Calculated properties

Task: estimate the r²SCAN result for NiLaPN in #129.
Answer: mean atomic volume 14.7 Å³/atom

Task: estimate the r²SCAN result for Y2C3N6 in #12.
Answer: average Bader charge of Y 2.24 e, average Bader charge of C 1.79 e and average Bader charge of N -1.64 e

Q: What does r²SCAN give for Mg3Hf2NbN6 in C2/m?
A: The modulus of the niobium nuclear quadrupole coupling e²Qq/h is 22.5 MHz and the frequency of the uppermost Nb NQR line is 3.73 MHz.

Q: What does r2SCAN+rVV10 give for Pd2Br6Cl in #15?
A: The electric field gradient (EFG) V_zz at chlorine nuclei is 34.5 ×10²¹ V/m², the asymmetry parameter η of the Cl EFG tensor is 0.02, the modulus of the chlorine nuclear quadrupole coupling e²Qq/h is 68.1 MHz and the frequency of the uppermost Cl NQR line is 34.0 MHz.

Q: What does r²SCAN give for Zn2CuBa in #160?
A: The mean atomic volume is 23.5 Å³/atom.

Task: estimate the r²SCAN result for RuNb3Ta4 in #123.
Answer: intraband plasma frequency 6.26 eV, √⟨v_F²⟩ 5.27 ×10⁵ m/s, ρ_0 × λ 7.18 ×10⁻¹⁶ Ω m², lowest plasma frequency ω_p 4.00 eV, maximum Drude plasma frequency 7.13 eV and ρ_0λ along the best axis 5.54 ×10⁻¹⁶ Ω m²

Task: estimate the r²SCAN result for Bi3NaO4I2 in #38.
Answer: conduction-band effective mass 0.58 m_0

Task: estimate the r²SCAN result for BiGaIn4 in #123.
Answer: DOS at E_F with SOC 0.42 per eV per atom